First-principles data

Hf3TaAl2C2 (space group P3m1), Sc substituting for Hf (site 2 of 3), 1 in 12 | DFT (PBEsol) | density of states within about 0.4 eV of the Fermi level: 0.356 states/eV per atom
(11-20)-oriented Ga2Zn2LaCa2 surface (space group R-3m), 8.8 Å slab | DFT (PBEsol) | surface energy: 1.05 J/m²
beta-Nb2C (space group P-31m), indium replacing niobium, site fraction 1/18 | PET-MAD-S 1.6 (machine-learned potential) | substitution energy: 2.68 eV
BaMnAlIn2 (space group P4/mmm) | DFT (PBEsol) | volume: 24.1 Å³ per atom